Simulation summary

r2SCAN predicts that the Zn_Cu–Cl_Cu defect pair in cubic Cu (Fm$\bar{3}$m) (108-site cell, d$_{pair}$ = 4.39 Å, site-to-site distance 4.37 Å, 2 host neighbors in common) has a d$_{min}$(Cl-Cu) of 2.61 Å and a displacement of Cl from the ideal lattice site of 0.00 Å.